Q: What does r2SCAN meta-GGA give for Mg8Rh2Ag in Cmmm, #65?
A: The ε2 at 3 eV excluding the intraband (Drude) term is 11 and the ε2 at 5 eV excluding the intraband (Drude) term is 3.4.

Task: estimate the r2SCAN meta-GGA result for Sr2PdAgIn4 in Amm2.
Answer: ε2 at 3 eV excluding the intraband (Drude) term 12 and ε2 at 5 eV excluding the intraband (Drude) term 3.8